r2SCAN on HSE06 geometries run on c-Si, Cu_Si, charge -2, spin 1/2, about Cs symmetry, nucleus: Si with 4 Si at 2.36 to 2.37 Å, 3.94 Å from the atom with the most spin, mean of 2 alike (remark: the isotropic part lacks core polarization) finished: isotropic hyperfine constant a(²⁹Si) = -24.2 MHz, ²⁹Si dipolar hyperfine coupling T (A∥ = a_iso + 2T) = -3.58 MHz